Simulation summary

Within ωB97M-V//ωB97X-D3(BJ), the gas-phase dissociative ionization e⁻ + ZnMe(OiPr) → ZnMe + OiPr⁺ (rearranged) + 2 e⁻ (remark: not checked against measurements; unsure, as CCSD(T) disagrees) is found to have a thermochemical threshold energy at 0 K of 9.36 eV.
A Zn atom (bonded to 4 O at 1.92 to 1.99 Å) in a-In–Ga–Zn–O with cation ratio In:Ga:Zn = 2:1:1 (defect-free, quenched sample 4) was studied in LAK on r²SCAN geometries (remark: such values missed their lab check; a learned potential made the glass), where its quadrupole coupling C_Q of ⁶⁷Zn equals -4.9 MHz.